Computed values

hydroxyl-terminated alpha-Al2O3(1-102) with 4.1 terminal and 4.1 bridging OH groups per square nanometer, surface O atom (bonded to 2 H and Al; accepting an H bond from O, donating an H bond to O; 0.1 Å above the adsorbate-free surface's top heavy atom) beside reacted HCl (split into Cl (on Al) and H (on O)), surface coverage 0.82 nm⁻² by r2SCAN on r2SCAN+rVV10 geometries (remark: other products may be lower) -> atoms-in-molecules (AIM) charge on O in the ground state -1.45 e, Bader atomic charge q(O) in the core-hole final state, hole charge counted -0.87 e
amorphous SiO2 bearing 4.1 OH groups per square nanometer, O atom (in a molecule with no bond to the surface; bonded to C; accepting 2 H bonds from O) of intact adsorbed HCHO, surface coverage 0.69 nm⁻² by r2SCAN on r2SCAN+rVV10 geometries (remark: one small patch, and a learned potential made the glass; the surface is metastable, as it has a lower form; at best metastable, as a reacted form is lower; less sure, as electrons probably drifted into a level that the hole pulls down) -> Bader atomic charge q(O) in the core-hole final state, hole charge counted -0.66 e, Bader electrons gained by the adsorbate upon core-hole creation (overestimates the charge transfer) 0.25
bare, unpassivated (001) surface of the monoclinic polymorph of HfO2, surface O atom (bonded to 2 Hf, and to Mo of the adsorbate; 0.5 Å above the adsorbate-free surface's top heavy atom) beside reacted MoF6 (split into F4Mo (on Hf and O) and 2 × F (on Hf)), surface coverage 0.95 nm⁻² by r2SCAN on r2SCAN+rVV10 geometries (remark: the surface is metastable, as it has a lower form; other products may be lower; less sure, as electrons probably drifted into a level that the hole pulls down) -> Bader atomic charge q(O) in the core-hole final state, hole charge counted -0.66 e
monoclinic zirconium(IV) oxide (P21/c), Se on the O site (Se_O), O site (3 × Zr, 2.05–2.16 Å), q = +2 by r²SCAN -> Bader charge of one O atom 2.3 Å from the defect center -1.19 e, Bader charge of one Zr atom 2.3 Å from the defect center 2.52 e, Bader charge of one O atom 2.4 Å from the defect center -1.25 e, Bader charge of one Zr atom 2.4 Å from the defect center 2.56 e, Bader charge of one Zr atom 2.6 Å from the defect center 2.62 e, net Bader charge of one oxygen atom located 2.7 Å from the center of the defect, for the lower-valued of 2 kinds of site there -1.37 e
fluorinated bixbyite Y2O3(111) surface (3.1 bridging F/nm²), surface O atom (bonded to H and 3 Y; 0.5 Å below the adsorbate-free surface's top heavy atom) beside reacted HCOOH (split into CHO2 (on Y) and H (on O)), surface coverage 0.52 nm⁻² by r2SCAN on r2SCAN+rVV10 geometries (remark: other products may be lower) -> atoms-in-molecules (AIM) charge on O in the ground state -1.41 e, Bader atomic charge q(O) in the core-hole final state, hole charge counted -1.01 e